Simulation summary

Task: estimate the HSE06+BSE result for Sr$_2$SiO$_4$ (space group Fddd, No. 70).
Answer: refractive index at 589 nm with excitons 1.804
When Sr2SiO4 (monoclinic, P21/c) is measured, the refractive index is 1.732 (at 589 nm, middle principal value).

Task: estimate the HSE06+BSE result for ZnSiO3 (space group R3c).
Answer: refractive index at 589 nm with excitons 1.973
Experiment gives ZnSiO3 (amorphous) a refractive index of 1.65 (at 589 nm).

Q: What does G0W0+BSE give for GeTiO$_4$ (space group Pmmm, No. 47)?
A: The refractive index at 589 nm with excitons is 2.251.

Task: estimate the HSE06+BSE result for Hf3ZrO8 (space group P-42m).
Answer: refractive index at 589 nm with excitons 2.305

Task: estimate the HSE06+BSE result for ordered MgS$_{0.2}$Se$_{0.8}$ (space group I$\bar{4}$, No. 82).
Answer: refractive index at 589 nm with excitons 2.367

Task: estimate the HSE06+BSE result for Sr$_2$SnO$_4$ (space group Cmce, No. 64).
Answer: refractive index at 589 nm with excitons 2.025

Task: estimate the G0W0+BSE result for MgGaAlO$_4$ (space group Imma, No. 74).
Answer: refractive index at 589 nm with excitons 1.796

Q: What does G0W0+BSE give for SrMg$_5$Te$_2$Se$_4$ (space group C2, No. 5)?
A: The refractive index at 589 nm with excitons is 2.748.

Task: estimate the HSE06+BSE result for BaSrZn$_2$O$_4$ (space group Amm2, No. 38).
Answer: refractive index at 589 nm with excitons 2.092

Task: estimate the G0W0+BSE result for Mg3ZnSi4N8 (space group C2).
Answer: refractive index at 589 nm with excitons 2.202

Q: What does HSE06+BSE give for Ba$_3$Sr$_3$TiO$_8$ (space group C2/m, No. 12)?
A: The refractive index at 589 nm with excitons is 2.053.

Task: estimate the HSE06+BSE result for LuSbO$_4$ (space group P4/nbm, No. 125).
Answer: refractive index at 589 nm with excitons 2.156